Calculated properties

At the DD-r2SCAN level, the N–Hf complex (NO–HfAl) in rhombohedral AlLaO3 (lowest-energy configuration for each charge state) (remark: rough, as the host's stress is far from linear; not checked against measurements) shows a min eig(P_ij), elastic dipole tensor, q = +2, E_F − E_VBM = 0 (positive for expansion) of 11.1 eV, a P_2 (principal elastic dipole components ordered P_1 ≤ P_2 ≤ P_3, positive = expansive), q = +2, E_F = E_VBM of 28.6 eV and a largest principal elastic dipole component, q = +2, Fermi level referenced to and set at the VBM (positive sign for lattice dilation) of 35.2 eV.

At the PBEsol on r2SCAN geometries level, vacancy-mediated migration of Sn in CTa2 (P-3m1) (substitutional on the Ta site, paired with V_Ta) (remark: not checked against measurements) shows an impurity–vacancy binding energy (positive if attractive) of 1.23 eV.

According to DFT-PBEsol, the band of the bend of OH bonded to Si (mixed with the Si-O stretch of OH bonded to Si; motion of the slab's own bonds; 2 modes per cell) at the reacting site before the step O-H* + HfI4 → O-HfI3* + HI on α-cristobalite SiO2(101) surface with 4.9 single silanol groups per nm² (1.6 nm² supercell) (remark: such values missed their lab check in r2SCAN+rVV10) has a harmonic vibrational frequency (intensity-weighted average) of 992 cm^-1.

At the r2SCAN molecular dynamics level, the recoil ejection of HfCl from the surface of initially bare monoclinic HfO2(-111), then modified (O replaced by 2 Cl: 0.8 per nm²) (kick along the outward normal to the group HfCl as a whole with ligands that it shared with its neighbours, which has 5 Hf-O, 1 Hf-Cl and 1 Cl-Hf bonds to the surface and whose Hf lies 1.77 Å below the highest atom, 1.31 nm² cell at 0 K) (remark: not checked against measurements) shows an outward translational energy of desorbed HfCl2O (estimated, 23.25 eV recoil) of 2.38 eV, an outward translational energy of desorbed HfCl2O (estimated, 26.03 eV recoil) of 3.80 eV and an outward translational energy of desorbed HfCl2 (estimated, 30.3 eV recoil) of 6.00 eV.

At the PBE0-D3(BJ)//ωB97X-D3(BJ) level, the gas-phase dissociative ionization e⁻ + SiMe(NMe2)3 → SiMe(NMe2)2 + NMe2⁺ (rearranged) + 2 e⁻ (remark: not checked against measurements) shows a thermodynamic threshold energy at 0 K of 9.84 eV.

At the DFT-HSE06 level, an O vacancy near the interface of SiO2 on Si3N4 (model 2) (a-SiO2 side, 0.6 Å from interface 1, site with 2 Si nearest neighbors, Fermi level at the valence band maximum of a-Si3N4, O2 molecule reference) (remark: one site in one model; not checked against measurements) shows an E_f (q = +2) of 4.10 eV, an E_f (q = +1) of 4.93 eV, an E_f (q = 0) of 5.57 eV, an E_f (q = -1) of 8.98 eV and an E_f (q = -2) of 13.63 eV.

At the ωB97M-V//ωB97X-D3(BJ) level, the gas-phase Co(CH2CHCH2)(CO)3···Al(C2H5)3 adduct formed prior to ligand exchange to Co(C2H5)(CO)3 and Al(CH2CHCH2)(C2H5)2 (multiplicity: singlet) (remark: not checked against measurements) shows a 298 K enthalpy referenced to the isolated reactants of -31.9 kJ/mol.

According to r2SCAN + one-dimensional multiphonon theory with HSE06 coupling, a C-for-O substitution (CO) in ordered Hf0.5Zr0.5O2 (Pc) (on the O sublattice with 1 Hf and 2 Zr neighbours, average bond length 2.11 Å, total magnetization 1 μB for q = +1 and 0 μB for q = 0, in a metastable structure at q = +1) (remark: one charge is never the lowest (negative U); the host also self-traps holes; depends on where the coupling is taken; such values missed their lab check badly, and real capture can be far faster) has a direct MPE hole capture cross section at 300 K (initial charge 0) of 6.5e-19 cm².

According to DFT-r2SCAN, an ordered alloy with Sb substituting for 1 of 8 As atoms in AsGa (F-43m) (cell formula Ga8As7Sb, SG F-43m, charge 0, tensile axis [111], other σ_ij = 0) (remark: not checked against measurements; earlier instabilities weren't tested) has an ideal tensile strength σ_ideal at the first Cauchy stress maximum of 12.2 GPa, a critical engineering strain ε_c at peak tensile stress of 15 % and a change in ideal tensile strength relative to the pure host of -6.9 %.

According to ωB97M-V/C-PCM//B3LYP-D4, the aqueous cleavage of the Si-O bond of Si(OSiH3)F2-OSiH3 (a cluster model of SiO2) by H3PO4 (no further explicit waters, etchant at 1 mol/L, an alternative to the lowest path found, associative path) (remark: this method missed its lab check) has a ΔG‡(25 °C, largest rise from reactants or any earlier minimum) of 62.9 kJ/mol.

According to rev-vdW-DF2, Ti(CH3)Cl3* + SiI3* → Ti(CH3)Cl2* + SiClI3* on the Si-terminated C49-TiSi2(021) surface, Miller indices referred to axes a < c < b (remark: this method puts whole depositions too far uphill; an adsorbed state has a lower form, perhaps behind a barrier; the surface itself rearranges; an adsorbate has partly split) has a reaction energy with each species adsorbed separately of 0.24 eV.

According to B3LYP-D4/C-PCM, the second transition state of water-phase Si-O scission in the low-k organosilicate model Si(CH3)(OH)2-OSiH3 by HF2⁻ (1 further explicit water, etchant at 1 mol/L, associative path; at this point: Si-O breaks and H transfer) has an internuclear distance of the scissile Si–O bond to the leaving group of 2.185 angstrom and a magnitude of the imaginary vibrational frequency of 87 cm^-1.

According to HISS, interstitial N in alpha-Al2O3 (R-3c) (net spin 0 μB at charge +3 and 1 μB at charge +2) (remark: the same atoms are lower as another defect; this method missed its lab check) has an ε(+2/+3) − E_v of 1.97 eV and an E_c − ε(+2/+3) of 7.48 eV.

At the DFT-HSE06 level, a Hf-for-Al substitution (HfAl) in ordered Ga0.25Al0.75P (P-43m) (atomically ordered alloy) (remark: this method missed its lab check on levels) shows a no-phonon line energy for hole trapping by the defect in charge state 0 of 1.84 eV, a relaxation energy for hole capture in charge state 0 of 0.11 eV, a peak emission energy E_em for hole capture at charge 0 (if radiative) of 1.73 eV and a PL band width W(300 K) for hole capture by the 0 state of 0.18 eV.

At the DFT-PBEsol level, the band of the antisymmetric deformation of CH3 bonded to N (mixed with the umbrella of CH3 bonded to N; the lower in wavenumber of 2 such; 2 modes per cell) at the reacting site after the step SiMe3(NMe2) → SiMe3* + NMe2* on bare GaN(10-10) (1.0 nm² supercell) (remark: not checked against measurements; the product may have lower forms) shows an IR intensity per cell with the field normal to the surface of 3.9 km/mol.

According to B3LYP-D4/C-PCM, the wet-chemical oxidation of SiGe by aqueous H2O2 as modeled at the Si-Si bond of the SiF3-Si(GeH3)3 cluster (multistep oxidation in 1 M etchant with 3 extra explicit solvent waters) (remark: this method missed its lab check) has a free energy difference at 25 °C between the two points that fix the ωB97M-V barrier (upper minus lower) of 51.9 kJ/mol.

At the DD-PBE0 on r2SCAN geometries level, an additional molybdenum atom in the amorphous Na2Si2O5 matrix (energetically preferred site of each cell, arithmetic mean over cells) (remark: not checked against measurements; a learned potential made the glass) shows an ε(+2/+3) − E_v of 3.95 eV and an ε(+1/+2) − E_v of 5.68 eV.

According to HSE06 on r2SCAN+rVV10 geometries, t-phase (P42/nmc) HfO2 with Ca dopants on 3.12% of cation sites and both compensating (1.56%) and uncompensated (3.12%) vacancies on the O sublattice (unstressed, disorder represented by a single Hf31CaO61 quasirandom cell) (remark: not checked against measurements; the tetragonal cell is distorted, and is tetragonal only on average) has a HOMO energy relative to the polar Pca2_1 phase, anion-aligned of 0.70 eV and an anion-aligned conduction band edge, with the polar Pca21 phase's conduction band edge as zero of 0.21 eV.

According to DFT-PBEsol, polar orthorhombic (Pca21) Hf0.5Zr0.5O2 with Sc on 6.25% of the cation sites and Cl on 3.12% of the anion sites (at zero stress, single quasirandom Hf15Zr15Sc2O62Cl2 supercell without domain walls, tensor axes: 1 long axis, 3 along P (P = 0 in fluorite)) (remark: not checked against measurements) has an e33 of -1.61 C m⁻², an e31 of -1.67 C m⁻², an e32 of -1.66 C m⁻², an e15 of -0.29 C m⁻² and an e24 of 0.65 C m⁻².

At the LAK on r2SCAN geometries level, a Zn atom (bonded to 3 O; to 4 O without the defect; 2.38 Å from the defect) at an O vacancy (charge 0; the missing O was bonded to 2 Ga and 1 Zn; nearest metals Ga at 1.5 Å, Ga at 1.6 Å, Zn at 2.4 Å, Zn at 3.1 Å and Ga at 3.2 Å) in non-crystalline Ga-Zn oxide of metal composition Ga:Zn = 2:1 (remark: such values missed their lab check; a learned potential made the glass) shows a ⁶⁷Zn quadrupolar coupling constant C_Q of 56.8 MHz.

At the DFT-PBEsol level, tetragonal (P42/nmc) Hf0.5Zr0.5O2 co-doped with 6.25 at.% Sr and 6.25 at.% W (cation basis) (unstressed, disorder represented by a single Hf14Zr14Sr2W2O64 quasirandom cell) (remark: the same calculation in r2SCAN+rVV10 missed its lab check; the tetragonal cell is distorted, and is tetragonal only on average; functionals disagree widely) shows a direction-averaged clamped-strain static permittivity of 42.4, a smallest principal static relative permittivity, strain-clamped of 23.9, an ε_2^S (static, ε_1^S ≤ ε_2^S ≤ ε_3^S, principal values) of 46.2 and a maximum principal value of the clamped static dielectric tensor (constant strain) of 57.1.

According to LDA on r2SCAN+rVV10 geometries, a slab of Pca2_1 Hf0.5Zr0.5O2(001) in contact on both sides with the Si face of short-circuited CoSi2(001) electrodes (8 cation planes thick, ordered alloy, fluorite-type CoSi2 strained to fit the film, abrupt single-domain model, polarization counted from cubic fluorite, with 1 O removed for each outermost cation at its top interface) (remark: not checked against measurements; the electrode is strained by up to 5.1%; electrons in the film probably pin an interface's barrier) has a ΔΦ_Bn (mean of top and bottom interfaces, up minus down polarization) of -0.56 eV.

According to DFT-r2SCAN, an O atom (bonded to 1 Ga and 2 Zn; 3.88 Å from the defect) at an O vacancy with one H 2.7 Å away (charge -1; as H on metal; the missing O was bonded to 1 In and 3 Zn; the metals nearest to the vacant site are In at 1.4 Å, Zn at 2.2 Å, Zn at 2.4 Å, Zn at 3.0 Å and In at 3.2 Å) in amorphous InGaZnO4 (remark: such values missed their lab check; a learned potential made the glass; metals trap two of the electrons, and in HSE06 such forms are almost never as stable as charge +1; includes a lasting rearrangement of the glass) has a ¹⁷O quadrupolar coupling constant C_Q of 4.80 MHz and an electric-field-gradient (EFG) asymmetry η of 0.07.

At the B3LYP-D4/C-PCM with no outer waters level, [Ga(C2H3N3)2(OH)(H2O)3]²⁺(aq) (octahedral, singlet, ligand bound by 2 ring N, protonated at ring N ×2; ligand, in any protonation state: 1,2,4-triazole) shows an O-H bond distance (most positive H) of 0.973 angstrom, a zero point energy E_ZP of 559.5 kJ/mol and a coordination number of Ga of 6.